| crystal | space group | experiment | theory | result |
|---|---|---|---|---|
| AgSe2O5 | C2/c, monoclinic | - | r2SCAN+rVV10 | calculated least direct gap 0.45 eV |
| Rb2V3O8 | P4bm | - | r2SCAN+U | calculated least direct gap 1.73 eV |
| Ca2CoWO6 | P21/c | - | r2SCAN+U | calculated least direct gap 2.89 eV; calculated band gap with spin-orbit coupling 2.78 eV |
| Zn2ScSbO6 | R3, rhombohedral | - | DFT (r2SCAN) | calculated least direct gap 3.35 eV; calculated band gap with spin-orbit coupling 3.34 eV |
| ZnS | P3m1, trigonal | ZnS (sphalerite, F-43m): band gap 3.6 eV (at Γ) | DFT (r2SCAN) | calculated least direct gap 2.73 eV |
| LuCu2O4 | I4_1/a, tetragonal | - | DFT (r2SCAN) | calculated least direct gap 0.45 eV |
| SrPdPt2O6 | Cmmm, orthorhombic | - | DFT (r2SCAN) | calculated least direct gap 0.38 eV; calculated band gap with spin-orbit coupling 0.39 eV |
| Ag4CdSi2S7 | Cc, monoclinic | - | DFT (r2SCAN) | calculated least direct gap 2.00 eV |